Computed values

Task: estimate the DFT (r2SCAN) result for P substituting for Cu at the Σ5 (310)[001] symmetric tilt grain boundary in θ-CuAl2 (with 2.2 solute atoms per square nanometre) (remark: may include another fault beside the boundary).
Answer: smallest distance between an phosphorus atom and any copper atom 2.33 Å, smallest distance between an phosphorus atom and any aluminum atom 2.35 Å and increase in normal expansion over the pure, solute-free grain boundary 0.12 Å